crystal	space group	method	density of states within about 0.4 eV of the Fermi level [states/eV per atom]
TaNb2N3	P21/m	r²SCAN	0.391